Calculated properties

Calculations on β-CsBiS2 in P21/c with r2SCAN+rVV10 yield a net magnetization of 0.00 Bohr magnetons per atom.
With r2SCAN+rVV10, we obtain for Be4GaAsTe4 in Pmn21 a net magnetization of 0.00 Bohr magnetons per atom.
Calculations on GeS3Cl in R32, rhombohedral with r2SCAN+D4 yield a net magnetization of 0.00 Bohr magnetons per atom.
Calculations on Ga4Zr2SnO12 in C2/m with r2SCAN meta-GGA yield a net magnetization of 0.00 Bohr magnetons per atom.
Calculations on CsAcMo2O8 in I-4, tetragonal with r2SCAN meta-GGA yield a net magnetization of 0.00 Bohr magnetons per atom.
With r2SCAN meta-GGA, we obtain for NiGa in P213, cubic a net magnetization of 0.00 Bohr magnetons per atom.
With r2SCAN meta-GGA, we obtain for Pd4P in Cmmm, orthorhombic a net magnetization of 0.00 Bohr magnetons per atom.
With r2SCAN+rVV10, we obtain for Sc3Te4Cl in C2/m a net magnetization of 0.00 Bohr magnetons per atom.
Calculations on Zr3N4 in C2/m, monoclinic with r2SCAN meta-GGA yield a net magnetization of 0.00 Bohr magnetons per atom.
Calculations on Cu3Au-type PtCu3 with r2SCAN meta-GGA yield a net magnetization of 0.00 Bohr magnetons per atom.
Calculations on YFeRhSi2 in I-4m2, tetragonal with r2SCAN+rVV10 yield a net magnetization of 0.00 Bohr magnetons per atom.
Calculations on Pd2Pt2Te in Cmcm, orthorhombic with r2SCAN meta-GGA yield a net magnetization of 0.00 Bohr magnetons per atom.
With r2SCAN meta-GGA, we obtain for CdHfO3 in R3c, rhombohedral a net magnetization of 0.00 Bohr magnetons per atom.
Calculations on ZrCu4Al8 in I4/mmm, tetragonal with r2SCAN meta-GGA yield a net magnetization of 0.00 Bohr magnetons per atom.
With r2SCAN+rVV10, we obtain for CsCaAs in P4/nmm, tetragonal a net magnetization of 0.00 Bohr magnetons per atom.
With DFT (PBEsol), we obtain for BaPdAs in P213, cubic a net magnetization of 0.00 Bohr magnetons per atom.
Calculations on FrGaF4 in P-62m, hexagonal with r2SCAN meta-GGA yield a net magnetization of 0.00 Bohr magnetons per atom.
With r2SCAN meta-GGA, we obtain for Ba2Sc2Cu13 in R3m, rhombohedral a net magnetization of 0.00 Bohr magnetons per atom.
Calculations on Ge2SiO6 in C2, monoclinic with r2SCAN meta-GGA yield a net magnetization of 0.00 Bohr magnetons per atom.
With r2SCAN meta-GGA, we obtain for SrPdGa3 in Cmcm, orthorhombic a net magnetization of 0.00 Bohr magnetons per atom.
Calculations on AcNi2 in P6/mmm with DFT (PBE) yield a net magnetization of 0.07 Bohr magnetons per atom.
Calculations on Ta2B in I4/mcm, tetragonal with r2SCAN meta-GGA yield a net magnetization of 0.00 Bohr magnetons per atom.
With r2SCAN meta-GGA, we obtain for RhCu6Au in Fm-3m, cubic a net magnetization of 0.00 Bohr magnetons per atom.
With DFT (PBE), we obtain for Y2PdCu in Fm-3m a net magnetization of 0.00 Bohr magnetons per atom.
Calculations on Cs2Pt2Sn in Immm, orthorhombic with DFT (PBE) yield a net magnetization of 0.00 Bohr magnetons per atom.
Calculations on Y3ThP4 in Pm-3m, cubic with r2SCAN meta-GGA yield a net magnetization of 0.00 Bohr magnetons per atom.
With DFT (PBEsol), we obtain for Ca2H2S3 in R-3m, rhombohedral a net magnetization of 0.00 Bohr magnetons per atom.
Calculations on Ag4TiS4 in I-42m, tetragonal with r2SCAN+rVV10 yield a net magnetization of 0.00 Bohr magnetons per atom.
With r2SCAN+rVV10, we obtain for BiIO6 in R-3, rhombohedral a net magnetization of 0.00 Bohr magnetons per atom.
Calculations on CuHg3Te4 in P-43m with DFT (PBE) yield a net magnetization of 0.00 Bohr magnetons per atom.
Calculations on La5Ni6Si6 in I4/mmm, tetragonal with r2SCAN+rVV10 yield a net magnetization of 0.00 Bohr magnetons per atom.
Calculations on RbCoO2 in R-3m, rhombohedral with r2SCAN+rVV10 yield a net magnetization of 0.00 Bohr magnetons per atom.